Formula, Symmetry, Theory, Heat of formation [eV per atom], lab value
NH4Cl phase III, -, vdW-DF2, -0.5, "NH4Cl (α, cubic): formation enthalpy -315 kJ/mol (298 K)"
Ni2ZrAl, Fm-3m, PBE+D3, -0.6, -
1T-TiS2, -, DFT-r2SCAN, -1.5, "formation enthalpy -407.1 kJ/mol (hexagonal, 298 K)"
B2 TiNi, Pm-3m, rVV10, -0.4, "formation enthalpy -15.9 kcal/mol, or -0.345 eV/atom (CsCl type, 298 K)"
SrMgSnSe4, Fdd2, B3LYP, -1.3, -
rock-salt SrS, -, vdW-DF3-opt2, -2.3, formation enthalpy -452.3 kJ/mol (298 K)
chalcopyrite CuAlSe2, I-42d, OFR2, -0.7, -
intermetallic Hf2Au, I4/mmm, "r2SCAN+rVV10, corrected for spin-orbit coupling", -0.5, -